First-principles data

Sr₂Sn₂Bi (No. 65) | r2SCAN+rVV10 | unscreened Drude plasma frequency ħω_p: 3.57 eV | minimum Drude plasma frequency over polarization directions: 2.53 eV | lowest plasmon energy: 10.95 eV | solar absorptance αs (opaque): 53 % | visible transmittance T_vis at a film thickness of 10 nm: 23 % | hyperbolic bandwidth: 0.14 eV